Computed values

- (010)-oriented MnP-type ZrTe surface, film 5.6 angstroms in thickness: GGA-PBEsol mean distance to the nearest neighbour 2.806 Å, distance between the film's outermost nuclei 4.246 Å, shortest distance between two atoms 2.772 Å
- NbIrSi in Pnma, (001) surface, 10.9 Å film: GGA-PBEsol mean distance to the nearest neighbour 2.470 Å, distance between the film's outermost nuclei 9.361 Å, shortest distance between two atoms 2.358 Å
- (111)-oriented NaTl-type LiZn surface, film 7.1 angstroms in thickness: GGA-PBE mean distance to the nearest neighbour 2.577 Å, distance between the film's outermost nuclei 6.401 Å, shortest distance between two atoms 2.547 Å
- MgZnO2 in R-3m, (11-20) surface, 4.5 Å film: LDA mean distance to the nearest neighbour 1.992 Å, distance between the film's outermost nuclei 2.888 Å, shortest distance between two atoms 1.977 Å
- (010)-oriented TiGeO4 surface in Cmmm, film 12.9 angstroms in thickness: GGA-PBEsol mean distance to the nearest neighbour 1.864 Å, distance between the film's outermost nuclei 12.36 Å, shortest distance between two atoms 1.800 Å
- (001)-oriented MoAl12 surface in Im-3, film 7.6 angstroms in thickness: GGA-PBE mean distance to the nearest neighbour 2.691 Å, distance between the film's outermost nuclei 6.300 Å, shortest distance between two atoms 2.657 Å
- (11-20)-oriented BeGeAs2 surface in R3m, film 9.7 angstroms in thickness: GGA-PBE mean distance to the nearest neighbour 2.295 Å, distance between the film's outermost nuclei 8.177 Å, shortest distance between two atoms 2.178 Å
- (11-20)-oriented ilmenite-type MgSnO3 surface in R-3, film 8.0 angstroms in thickness: GGA-PBE mean distance to the nearest neighbour 2.023 Å, distance between the film's outermost nuclei 7.371 Å, shortest distance between two atoms 1.925 Å
- (110)-oriented Nb surface, film 4.6 angstroms in thickness: GGA-PBEsol mean distance to the nearest neighbour 2.663 Å, distance between the film's outermost nuclei 2.103 Å, shortest distance between two atoms 2.663 Å
- (11-20)-oriented Si2CGe surface in P3m1, film 6.8 angstroms in thickness: LDA mean distance to the nearest neighbour 2.030 Å, distance between the film's outermost nuclei 6.789 Å, shortest distance between two atoms 1.762 Å
- (111)-oriented L12 AuCu3 surface, film 4.3 angstroms in thickness: GGA-PBEsol mean distance to the nearest neighbour 2.561 Å, distance between the film's outermost nuclei 2.328 Å, shortest distance between two atoms 2.539 Å
- ScGeBiTe4 in R3m, nanosheet, 1L: rev-vdW-DF2 mean distance to the nearest neighbour 2.963 Å, height between the outermost atoms 10.72 Å, lattice constant a 4.248 Å